When rhombohedral Hf2Al4C5 in R-3m is calculated with r²SCAN, the ρ_calc is 6.73 g/cm3, the E_compound − E_competing phases is 19 meV/atom, the energy of cohesion is 6.47 eV/atom and the DOS(EF) is 0.16 per eV per atom.
When Tl3S2 in P21 is calculated with HSE, the calculated band gap is 1.69 eV.
We ran r²SCAN on Ag2SO3 in P21/c and found that its ρ_calc is 5.59 g/cm3, its E_compound − E_competing phases is 95 meV/atom and its energy of cohesion is 3.64 eV/atom. As measured, Ag2SO3 (P21/c) has a density of 5.4 g/cm³.
When tetragonal Tm2Ru in I4/mcm is calculated with r²SCAN, the E_form is -0.44 eV/atom.
We ran r²SCAN on orthorhombic LiPd8Sb2 in Immm and found that its bulk modulus is 136 GPa.
When orthorhombic ordered MgSe0.75S0.25 in Pmm2 is calculated with r2SCAN+rVV10, the bulk modulus is 53 GPa.
We ran G0W0 with spin-orbit coupling on trigonal In2Se3 in P-3m1 and found that its calculated band gap is 0.79 eV. In experiments on In2Se3 (α), the band gap is 1.2 eV.
When trigonal BaTa2O6 in P-31m is calculated with r2SCANh, the calculated Eg^dir is 5.89 eV, the ρ_calc is 7.04 g/cm3 and the E_compound − E_competing phases is 16 meV/atom. In the lab, BaTa2O6 (hexagonal, P6/mmm) shows a density of 7.65 g/cm³ (experimental density). In the lab, BaTa2O6 (tetragonal, P4/mbm) shows a band gap of 3.8 eV.